Task: estimate the RPBE result for 4-atom Bi cluster on the Rh(111) surface (unreacted with the surface) (remark: the same calculation in r2SCAN+rVV10 missed its lab check; a larger cell may hold a lower, longer shape).
Answer: total energy difference, heaped or upright configuration minus flat-lying configuration 2.92 eV

Q: What does GGA-PBEsol give for a supported Sb_3 cluster on bare GaAs(110) (unreacted with the surface) (remark: the same calculation in r2SCAN+rVV10 missed its lab check)?
A: The total energy difference, heaped or upright configuration minus flat-lying configuration is 0.69 eV.